formula, symmetry, functional, powder's static d [pm/V], largest static d for like polarisations [pm/V]
Cs₂PBr₅, I4mm, "r²SCAN, static, by perturbation theory", 1.52, 2.79